Calculated properties

Formula  Space group  System  Method  Shortest Cl-Ag distance [Å]  Distance of Cl from the nearest ideal Ag site (a vacated one) [Å]
Ag  #225  bound vacancy–chlorine pair, Cl next to 12 Ag  r2SCAN meta-GGA  2.97  0.00